Compound & Space group & System & Functional & Result \\
\hline
CaZn2CoTe4 & Pmn21 & - & r²SCAN & magnetization M 0.00 μB/atom \\
CuHgO2 & P41212 & - & r2SCAN+U & maximum altermagnetic splitting ΔE_max 0.21 eV; mean altermagnetic band splitting 0.040 eV; energy gain of the most stable altermagnetic configuration over the lowest non-altermagnetic one 22.5 meV per magnetic atom \\
rhombohedral Mn₃CoGe₄ & R3 & - & r²SCAN & magnetization M 1.05 μB/atom \\
orthorhombic ZnGaSnSb₃ & P222₁ & - & r2SCAN+rVV10 & magnetization M 0.00 μB/atom \\
rhombohedral Nb₃Co₅Sb₄ & R3m & - & a learned potential, on a structure that the potential relaxed and DFT didn't & volume of the MLFF-optimized structure without DFT optimization 17.38 Å³ per atom; ΔEf with both energy and relaxation from an ML potential instead of DFT -0.220 eV/atom; MLIP energy above competing phases (MLIP-relaxed structure, no DFT relaxation) 130 meV per atom \\
LuYMgSnO6 & Pc & - & r²SCAN & elastic shear modulus 81 GPa; modulus of elasticity in tension 209 GPa \\
Y2Cr2C3 & C2/m & (20-1) surface & r²SCAN & surface energy 1.83 J m⁻² \\
orthorhombic MnCH₃PO₃·H₂O & Pnma & (100)-oriented surface & r2SCAN+rVV10 & IP 4.30 eV \\
triclinic Y₂NbO₅ & P1̄ & - & r²SCAN & ρ 5.45 g/cm3; E_hull (compound itself excluded from the hull) 112 meV per atom; energy of cohesion 7.03 eV/atom \\
tetragonal Mn₃Ir & I4/mmm & (116)-oriented surface & r²SCAN & E_vac − EF 4.43 eV \\
Ba2Ru & P-3m1 & - & optB86b-vdW & formation enthalpy 0.53 eV/atom \\
Ti2MoCr & Cmmm & - & r²SCAN & mean atomic volume 15.8 Å³ per atom \\